First-principles data

ωB97X-D3(BJ) run on gaseous WF5(NiPr2)⁻, doublet, anion of: (diisopropylamido)pentafluorotungsten finished: zero-point energy = 5.640 eV
ωB97X-D3(BJ) run on gaseous RhCp(vtms)(CO)⁻, doublet, anion of: carbonyl(cyclopentadienyl)(vinyltrimethylsilane)rhodium finished: zero-point energy = 6.678 eV